According to r2SCAN-D4//ωB97X-D3(BJ), the gas-phase dissociative ionization e⁻ + VO2Cl → VOCl⁺ + O + 2 e⁻ (remark: not checked against measurements; an electronic state is unsure) has a thermochemical threshold E_th(0 K) of 14.43 eV.

At the B2GP-PLYP-D3(BJ)//ωB97X-D3(BJ) level, the gas-phase dissociative ionization e⁻ + AsH2(OEt) → AsH2⁺ + OEt + 2 e⁻ (remark: not checked against measurements; a structure keeps a stray imaginary mode) shows a thermochemical threshold E_th(0 K) of 12.20 eV.

At the PBE0-D3(BJ)//ωB97X-D3(BJ) level, the gas-phase ion-pair dissociation e⁻ + POBr3 → PBr3⁺ + O⁻ + e⁻ (remark: not checked against measurements) shows a thermochemical threshold E_th(0 K) of 12.82 eV.

At the B2GP-PLYP-D3(BJ)//ωB97X-D3(BJ) level, the gas-phase dissociative ionization e⁻ + GaMe2(SiCl3) → GaMe(SiCl3) + CH3⁺ + 2 e⁻ (remark: not checked against measurements) shows a thermochemical threshold E_th(0 K) of 12.89 eV.